First-principles data

[RPBE-D3//r2SCAN+rVV10] adsorbed NH2 on amorphous SiO2 at an OH coverage of 4.1 groups per nm², non-dissociative adsorption, θ = 0.69 nm⁻² (remark: the same calculation in r2SCAN+rVV10 missed its lab check; one small patch, and a learned potential made the glass; the surface is metastable, as it has a lower form): adsorption energy (negative if bound) = -0.68 eV